Compound, System, Theory, Remark, Result
"a single Cr adatom on Si(100)-(2×1), with one Cl on each dimer atom", -, r2SCAN+rVV10, may depend on the cell and k-mesh, distance to the nearest Cl atom (at the easiest hop's saddle) 2.72 Å; height above the clean surface's outermost atom (at the easiest hop's saddle) -2.15 Å; Bader charge (at the easiest hop's saddle) 0.87 e; magnitude of its Hirshfeld spin moment (at the easiest hop's saddle) 4.18 μB
amorphous SiO2 surface carrying 4.1 × 10¹⁴ OH/cm², "band of the antisymmetric deformation of CH3 bonded to C (mixed with the scissor of CH2 bonded to two C; 2 modes per cell) at the reacting site after the step O-H* + O-Si(nPr)Cl2* → (O)2Si(nPr)Cl* + HCl (earlier: Si(nPr)Cl3 binds at O-H and loses Cl as HCl), 1.5 nm² cell", rev-vdW-DF2, "not checked against measurements; one small patch, and a learned potential made the glass; the product may have lower forms", "infrared intensity (per cell, field normal to the surface) 2.9 km/mol"
hexagonal gallium mononitride, "Ta at an interstitial site (Ta_i), charge +3, no free-carrier scattering, averaged over directions", HSE06 (partly with r2SCAN force constants) + T-matrix and Boltzmann transport, "the same calculation in r2SCAN missed its lab check on dopants that give free carriers; the defect's scattering is probably a little low; rough, as a distortion around the defect is nearly unstable", lattice thermal conductivity at 300 K (1e17 defects/cm³) 235 W/(m K); lattice thermal conductivity at 300 K (1e18 defects/cm³) 216 W/(m K); lattice thermal conductivity at 300 K (1e19 defects/cm³) 142 W/(m K); lattice thermal conductivity at 300 K (1e20 defects/cm³) 43.3 W/(m K)
"ZrO2(-111) (monoclinic phase, bare surface)", "reaction Zr(acnac)* + Hacnac(g) → Zr(acnac)2* + H* (on O) (acnac = 4-iminopent-2-en-2-olate) at a top Zr atom (originally bonded to 6 O), 1.33 nm² cell", r2SCAN+rVV10, not checked against measurements; a state may be metastable, reaction energy of the ligand's uptake -1.44 eV
a shorted capacitor of wurtzite Ga0.67Sc0.33N (0001) between Pd(111) electrodes, "8 cation planes thick, ordered alloy with zigzag chains of the rarer cation, fcc Pd strained to fit the film, abrupt single-domain model", r2SCAN+rVV10, the same calculation in HSE06 missed its lab check, electron barrier (interface that the polarization points away from) 2.26 eV; electron barrier (interface that the polarization points toward) 2.11 eV; hole barrier (interface that the polarization points away from) 1.22 eV; hole barrier (interface that the polarization points toward) 1.37 eV
amorphous indium gallium zinc oxide with an atomic ratio of In:Ga:Zn = 1:1:4, "O atom (bonded to 1 In, 1 Ga and 2 Zn; 2.95 Å from the defect) at an O vacancy holding two H (charge 0; as two H on metals; the missing O was bonded to 1 In, 1 Ga and 2 Zn; nearest metals Ga at 1.8 Å, Zn at 2.1 Å, In at 2.4 Å, Zn at 2.6 Å and Ga at 3.3 Å)", r2SCAN, such values missed their lab check; a learned potential made the glass, quadrupole coupling C_Q of ¹⁷O -2.60 MHz; field-gradient asymmetry η 0.59
ferroelectric Pca2_1 Hf0.5Zr0.5O2(001) film sandwiched between Mo(110) electrodes under short-circuit conditions, "8 cation planes thick, ordered alloy, bcc Mo strained to fit the film, abrupt single-domain model, polarization counted from cubic fluorite, with W in place of all the outermost cations and 1 O added for each outermost cation at its top interface, at the bottom electrode", TASK on r2SCAN+rVV10 geometries, the same calculation in r2SCAN+rVV10 missed its lab check; includes any change in the interface's bonding, change in the electron barrier on polarization switching (pointing away from the electrode minus toward it) 0.16 eV
Si3H8* → SiH3SiH2* + SiH3* on silicon-terminated C54-TiSi2(111) with 5.9 preadsorbed I/nm², 1.36 nm² cell, r2SCAN+rVV10//rev-vdW-DF2, "not checked against measurements; it may split as it lands; the layer rearranges into a higher form than its reference, and a lower one may exist; the surface itself rearranges; the layer has a lower arrangement that the search missed", reaction energy (each species adsorbed separately) -0.28 eV
bare wurtzite ZnO(10-10), "recoil ejection of Zn from the surface, kick along the outward normal to the Zn atom, which has 3 Zn-O bonds to the surface and lies 0.34 Å below the highest atom, 1.34 nm² cell at 0 K", r2SCAN molecular dynamics, not checked against measurements, threshold recoil energy 9.59 eV; ratio of the threshold recoil energy to the frozen-atom removal energy 1.49
amorphous indium gallium zinc oxide with an atomic ratio of In:Ga:Zn = 2:1:1, "O atom (bonded to 3 Ga; 2.57 Å from the defect) at an O vacancy (charge +2; the missing O was bonded to 1 In, 2 Ga and 1 Zn; nearest metals Ga at 2.1 Å, Ga at 2.3 Å, In at 2.7 Å, Ga at 3.0 Å and Zn at 3.0 Å)", r2SCAN, such values missed their lab check; a learned potential made the glass; includes a lasting rearrangement of the glass, quadrupole coupling C_Q of ¹⁷O 5.62 MHz; field-gradient asymmetry η 0.38
interstitially incorporated C close to where the Al2O3 film meets the 4H-SiC(0001) substrate, "4.4 Å into the amorphous Al2O3 from interface 2, the C face, (000-1), of 4H-SiC against Al2O3, bonded to 1 Al + 2 O at charge +2, bonded to 3 Al + 1 O at charge -2, Fermi level at the VBM of 4H-SiC, against graphite", r2SCAN, one site in one model; includes a wider rearrangement of the stack; not converged with the cell's size; not checked against measurements, formation energy (charge +1) 3.75 eV
Mn substituting for Sc at the coincidence interface of Al3Sc(111) with Si-terminated 3C-SiC(111), "one solute atom per 1.16 nm², matched at 4:13 surface cells, rotated by 13.9°, SiC strained by 4.1% and 4.1%", r2SCAN, "not checked against measurements; an idealized interface, with no sites tried inside the SiC; the conductor would break within itself first; includes a transfer of charge that parted faces wouldn't have", free-surface segregation energy from a substitutional site in bulk Al3Sc (negative if bound) (solute on the SiC fracture surface) 0.75 eV
the gas-phase protolysis Ga(C2H5)(OH)2 + H2O → Ga(OH)3 + C2H6, -, ωB97X-D3(BJ), -, reaction entropy at 298 K and 1 bar -11.2 J/(mol K); zero-point contribution to the reaction enthalpy 5.5 kJ/mol
"Hf0.5Zr0.5O2:Sn (Pca2₁, Sn on 6.25% of cation sites)", "(111) film at +2% biaxial strain, one quasi-random Hf15Zr15Sn2O64 cell, uniform polarization reversal with the polar and spacer layers swapping roles", PBEsol, not checked against measurements, "energy of the reversed state relative to the start, with the dopants left in place 0.3 meV per formula unit; spontaneous polarization (half the charge switched along c) 45.5 μC/cm²"
diffusion of the pair of substitutional Zn and a vacancy on Al sites along the Σ3 (112)[1-10] symmetric tilt grain boundary in L12 Al3Sc, -, PBEsol, not checked against measurements, "migration barrier (along [1-10]) 0.97 eV; migration barrier (along [11-1]) 0.99 eV; migration barrier in the easiest direction minus the bulk's -0.06 eV; migration barrier in the easiest direction minus the bulk's, plus the segregation energy -0.31 eV"
an intermediate of the gas-phase abstraction IrF6 + GeH3 → IrF5 + GeH3F, "triplet, with both the old and the new bonds, off the path", PBE0-D3(BJ)//ωB97X-D3(BJ), not checked against measurements; strong spin-orbit coupling is left out, enthalpy at 298 K relative to the separated reactants -322.8 kJ/mol